Calculated properties

Formula & Functional & Result & measured \\
\hline
hexagonal GaN(112̄0) on a t-HfO₂(100) substrate & r2SCAN+rVV10 with HSE06 band edges & VBO (GaN relative to HfO₂) 1.86 eV; CBO (GaN relative to HfO₂) -1.25 eV & the interface of GaN with HfO2: valence band offset 0.3 eV (in size), conduction band offset 0.9 eV (HfO2's edge is the higher, PEALD HfO2, XPS) \\
NaCl-type KH(100) on an orthorhombic perovskite YScO₃(001) substrate, lattice match 2 & r2SCAN+rVV10 with HSE06 band edges & VBO (KH relative to YScO₃) 0.280 eV; CBO (KH relative to YScO₃) -1.52 eV & - \\
P4mm BaTiO3(110) on Fm-3m CaO(100) & r2SCAN+rVV10 with HSE06 band edges & VBO (BaTiO₃ relative to CaO) -1.22 eV; CBO (BaTiO₃ relative to CaO) -3.25 eV & - \\
monoclinic InGa₃N₄(010) [wurtzite (11-20)] on a hexagonal InN(101̄0) substrate & r2SCAN+rVV10 with HSE06 band edges & VBO (InGa₃N₄ relative to InN) -0.319 eV; CBO (InGa₃N₄ relative to InN) 1.18 eV & - \\